| Crystal | Symmetry | Method | Net magnetic moment [μB/atom] |
|---|---|---|---|
| Nb₃SbS₆ | P6₃22 | r2SCAN meta-GGA | 0.00 |
| CdPb₂AgO₆ | Cmmm | r2SCAN meta-GGA | 0.00 |
| VTlTeO₅ | P1 | r2SCAN meta-GGA | 0.00 |
| tetragonal ZrOS | P4/nmm | HSE06 hybrid DFT | 0.00 |
| AlTa₂ScC₂ | P6₃/mmc | GGA-PBEsol | 0.00 |
| La₂CF | R-3m | GGA-PBEsol | 0.00 |
| GaTeCl | Pca2₁ | r2SCAN+D4 | 0.00 |
| IrSbSe | Pca2₁ | r2SCAN meta-GGA | 0.00 |